Calculated properties

α-cristobalite SiO2(101) with a single-silanol density of 4.9 nm⁻², reaction O-AlH2(NEtMe2)* + NH3 → O-AlH(NH2)(NEtMe2)* + H2 (co-reactant's ligand exchange; following O-H* + AlH3(NEtMe2) → O-AlH2(NEtMe2)* + H2; the grafted Al is bonded to one O of the surface), periodic cell with a 1.63 nm² cross section by RPBE//r2SCAN+rVV10 (remark: not checked against measurements) -> E_ads before reaction (negative = bound) -0.24 eV, E(separated products) − E(separated reactants) -0.60 eV, reaction energy ΔE at the best site sampled, with reactants and products at infinite separation -0.62 eV, ΔE (separated reactants → adsorbed products, before desorption) -0.58 eV, energy change on desorption of the product molecule (adsorbed → gas) -0.02 eV